| compound | space group | system | functional | remark | result |
|---|---|---|---|---|---|
| SnBiSbTe$_{4}$ | - | 2D sheet, two layers, parallel, Te over Bi | LDA | doubtful | ionization energy 5.03 eV |
| BiSbSe3 | - | sheet, two layers, parallel, Se over a deeper Se | r²SCAN | - | computed minimum direct band gap 0.575 eV |
| ordered ScTa$_{0.5}$Nb$_{0.5}$O$_{4}$ | Pmmm | 1 + 1 superlattice | r²SCAN | doubtful: it includes the strain energy of another functional's geometry | heat of formation -3.40 eV atom⁻¹ |
| Bi2Te2Se | - | sheet, two layers, turned 180°, Te over Te | PBE+D3 | - | bilayer binding energy 0.228 J m⁻² |